crystal, case, theory, remark, result
a-InGaZnO4 model prepared by cooling at 3 K/ps, "In atom (bonded to 5 O and 1 H; to 6 O without the defect; 1.92 Å from the defect) at an O vacancy holding one H (charge +1; as H on metal; the missing O was bonded to 3 In and 1 Zn; nearest metals Zn at 2.0 Å, In at 2.0 Å, In at 2.7 Å, In at 3.1 Å and Ga at 3.3 Å)", HSE06 on r2SCAN geometries, "such values missed their lab check, which had only other elements; a learned potential made the glass", ¹¹⁵In nuclear quadrupole coupling constant (C_Q) -196 MHz
clean α-quartz SiO2(0001) terminated with Si–O–Si bridges, "reaction H2S → SH* + H* (dissociative adsorption), 1.44 nm² cell", r2SCAN+rVV10, the saddle covers only part of the step; the saddle may be that of another motion; charges from the smooth valence density, total Bader charge of the atoms that came from the gas (at the transition state) 0.02 e
"m-HfO2 (001) slab in vacuum (P21/c, 4 cation layers)", "in-plane lattice relaxed, with areas as cut, bare", r2SCAN on r2SCAN+rVV10 geometries, "not checked against measurements; the film left that phase as it relaxed, and what it became depends on the search", "surface excess energy per unit area relative to the parent crystal, averaged over both sides 1.165 J m⁻²; ΔE_tot w.r.t. the bulk P21/c phase 479.3 meV per cation; absolute electrostatic potential energy difference between the vacuum regions on either side of the slab 0.00 eV"
Ru(10-11) with adsorbed CHCCHCCCHCHO, -, rev-vdW-DF2, this method missed its lab check on binding energies, "adsorption Gibbs free energy ΔG_ads(T, p) at T = 200 °C and p = 10 Pa, harmonic approximation -5.99 eV; adsorption Gibbs free energy ΔG_ads(T, p) at T = 300 °C and p = 10 Pa, harmonic approximation -5.63 eV; adsorption Gibbs free energy ΔG_ads(T, p) at T = 400 °C and p = 10 Pa, harmonic approximation -5.28 eV"
"OH/NH-covered β-Si3N4(0001), with 6.0 OH nm⁻² and 6.0 NH nm⁻²", "reaction O-H* + Hf(NMe2)4 → O-Hf(NMe2)3* + HNMe2 (Hf(NMe2)4 = tetrakis(dimethylamido)hafnium) at a full inhibitor layer of (dimethylamino)trimethylsilane (bound by SiMe3(NMe2) + H* → SiC3H9* + C2H7N; 2.0 per nm²), 1.50 nm² cell", r2SCAN+rVV10, not checked against measurements; the slab has a lower form, reaction energy from the separated reactants to the adsorbed products 0.03 eV; energy of the separated products relative to the separated reactants -0.09 eV